Calculated properties

hydroxylated α-cristobalite SiO₂(101) (single silanols, 4.9 OH/nm²), reaction O-SiMe2Cl* + NH3 → O-SiMe2(NH2)* + HCl (co-reactant's ligand exchange; following O-H* + SiMe2Cl2 → O-SiMe2Cl* + HCl; the grafted Si is bonded to one O of the surface), cell area 1.63 nm² by HSE06-D3(BJ)//r2SCAN+rVV10 (remark: not checked against measurements) -> binding energy of the reactant to the surface (negative if bound) -0.70 eV, E_rxn (non-interacting reactants to non-interacting products) 0.38 eV, net energy change from isolated reactants to isolated products at the most favorable site examined 0.30 eV, ΔE (separated reactants → adsorbed products, before desorption) -0.16 eV, desorption energy of the gaseous byproduct 0.54 eV
otherwise adsorbate-free InN(10-10) surface, reaction H2(g) + Cl* → H* + HCl(g) (exchange with a surface group; the molecule's H atom bonds to the surface group's Cl atom, and the rest of the molecule stays on the surface) at a surface In atom, neighbouring N site occupied by H, cell area 1.61 nm² by rev-vdW-DF2//r2SCAN+rVV10 (remark: not checked against measurements) -> E_ads of the unreacted molecule (negative = bound) -0.11 eV, reaction energy with both reactants and products at infinite separation 1.20 eV, reaction energy ΔE, separated reactants → adsorbed products (before desorption) 0.95 eV, desorption energy E_des (gaseous product) 0.25 eV
fluorinated monoclinic HfO2(-111), with 18.3 F per nm², ligand transfer F* + Al(CH3)3 → CH3* + AlF(CH3)2, which hands CH3 to a top Hf atom (originally bonded to 5 F and 3 O; already with 2 CH3 in place of as many F), 1.31 nm² cell by r2SCAN+rVV10 (remark: not checked against measurements; the starting surface has a lower form; the surface is metastable, as it has a lower form) -> adsorption energy E_ads prior to reaction, with negative values for exothermic adsorption -0.84 eV
(0001)-oriented GaN with −1.5% in-plane lattice strain and an otherwise H-covered surface, reaction NH3(g) + CH3* → NH2* + CH4(g) (exchange with a surface group; the molecule's H atom bonds to the surface group's C atom, and the rest of the molecule stays on the surface) at a surface Ga atom, H-covered to 0.75 monolayer, next to an H-covered Ga, 1.02 nm² periodic surface cell by r2SCAN+rVV10 (remark: not checked against measurements) -> E_ads of the unreacted molecule (negative = bound) -1.98 eV, reaction energy with both reactants and products at infinite separation -0.82 eV, reaction energy ΔE, separated reactants → adsorbed products (before desorption) -0.68 eV
fluorinated α-Al₂O₃(0001) with 15.3 F/nm², ligand transfer F* + SiCl(CH3)3 → Cl* + SiF(CH3)3, which hands Cl to a top Al atom (originally bonded to 3 O and 3 F), 1.37 nm² supercell by r2SCAN+rVV10 (remark: not checked against measurements) -> adsorption energy E_ads prior to reaction, with negative values for exothermic adsorption -0.32 eV, reaction energy from the separated reactants to the separated products, in the surface's lowest form found 0.75 eV
Cl-covered Ge(110), reaction AsH3(g) + Cl* → AsH2* + HCl(g) (exchange with a surface group; the two bonds swap partners) at a surface Ge atom, 1.36 nm² cell by HSE06-D3(BJ)//r2SCAN+rVV10 (remark: not checked against measurements; includes the strain of a crowded layer) -> E_ads of the unreacted molecule (negative = bound) -0.20 eV, reaction energy with both reactants and products at infinite separation -0.23 eV, reaction energy ΔE, separated reactants → adsorbed products (before desorption) -0.46 eV, desorption energy E_des (gaseous product) 0.23 eV
β-Si₃N₄(0001) with F and NH coverages of 6.0 and 6.0 nm⁻², respectively, ligand transfer F* + Hacac → acac* + HF, which hands acac to a top Si atom (originally bonded to 3 N and 1 F), 1.50 nm² supercell by HSE06-D3(BJ)//r2SCAN+rVV10 (remark: not checked against measurements) -> adsorption energy E_ads prior to reaction, with negative values for exothermic adsorption -0.54 eV, energy of the separated products relative to the separated reactants 0.48 eV, reaction energy before product desorption, relative to the separated reactants 0.29 eV, desorption energy of the product molecule 0.19 eV
monolayer MoS2, with one top S in 16 missing, etch step ClF3(g) → ClF2 (near the surface, with no covalent bond to it) + F (on 3 Mo), where the ClF2 is held as an anion (ClF3 breaking its Cl-F bond), 1.40 nm² cell by r2SCAN+rVV10 (remark: not checked against measurements) -> adsorption energy ΔE_ads of the unreacted species (more negative = more strongly bound) -0.42 eV, reaction energy from separated reactants to product -4.15 eV
bare Pt(111), reaction AlCl3 → AlCl2* + Cl* (dissociative adsorption), 1.07 nm² cell by rev-vdW-DF2//r2SCAN+rVV10 (remark: not checked against measurements; its electronic state is in doubt) -> E_ads of the unreacted molecule (negative = bound) -1.75 eV, reaction energy relative to the separated reactants -1.53 eV, reaction energy for the lowest-energy site found, from separated reactants to product -1.68 eV
Si (001) 2x1 (clean surface), reaction SiHCl3(g) → SiCl3* + H* (dissociative adsorption) at facing atoms of two dimer rows (bare Si and bare Si), cell area 2.36 nm² by RPBE//r2SCAN+rVV10 (remark: not checked against measurements; a bare dimer is flat rather than buckled in some state) -> binding energy of the reactant to the surface (negative if bound) 0.19 eV, reaction energy relative to the separated reactants -1.05 eV
clean GaAs(001) with the β2(2×4) reconstruction, reaction CCl4(g) → CCl3* + Cl* (dissociative adsorption; CCl3 goes to the As atom and Cl to the Ga atom) at a threefold atom at the trench's edge and the dimer atom that it bears (bare Ga and bare As), 2.55 nm² supercell by r2SCAN+rVV10 (remark: not checked against measurements; a carrier lies partly on the slab's underside) -> E_ads of the unreacted molecule (negative = bound) -0.53 eV, reaction energy relative to the separated reactants -2.28 eV
θ-TaN(0001) with Ta as the outermost layer, clean, etch step HF(g) → F (on 3 Ta) + H (on 3 Ta) (HF breaking its H-F bond), 0.89 nm² supercell by r2SCAN+rVV10 (remark: not checked against measurements; its electronic state is in doubt; the surface is metastable, as it has a lower form) -> adsorption energy E_ads prior to reaction, with negative values for exothermic adsorption -0.47 eV, reaction energy from the separated reactants to the product -3.80 eV